Calculated properties

r²SCAN gives ScY3C2Se2(11-20) surface [P3m1, #156] (5.5 Å slab) a computed energy gap of 0.53 eV.
MACE-MPA-0 (machine-learned potential) gives SnAu2Ba [R-3m, #166] an incompressibility of 39 GPa.
HISS+SOC gives cadmium stannate(010) surface [C2/m, #12] (8.2 Å slab) an electron affinity (EA) of 4.08 eV.
PBEsol gives a thin (010)-oriented layer of YbNi (roughly 10 Å in thickness, outermost Ni sites occupied by Ag) (remark: doubtful) a vacuum work function of 3.51 eV.
LDA predicts that the (11-20) surface of SrIrGaO6 [P312] (10.3 Å film) (remark: doubtful: it includes the strain energy of another functional's geometry) has a specific surface energy of 1.01 J m-2.
PBEsol gives the neutral Al self-interstitial in AlCuMg14 [P-6m2, #187] (48-atom supercell, elemental reference states) (remark: doubtful: a reported test of magnetic order or of stability may not show what is said of it) a ΔEf of 0.25 eV.
r²SCAN predicts that Pd at the Pt position (next to 10 Pt and 2 Ru) in Pt8Ru [I4/mmm, #139] (1-in-24 replacement) has a unit-cell edge length a of 8.346 Å, a lattice constant c of 3.895 Å, a doped-site bond distance d_avg, averaged over the 12 nearest neighbours of 2.763 Å and a relative variation of the volume per atom of -0.133 %.
HSEsol predicts that Sc2PS [Pmmn, #59] has a computed energy gap of 0.00 eV.